amorphous InGaZnO4 of low density (5.24 g/cm³), In atom (neighbours O at 2.01, 2.06, 2.11 and 2.17 Å; nearest metal In at 3.39 Å), defect-free, quenched sample 2 by HSE06 ΔSCF on r2SCAN geometries (remark: not checked against measurements; a learned potential made the glass) -> In 3d core-level binding energy shift relative to the In average in the defect-free film 0.17 eV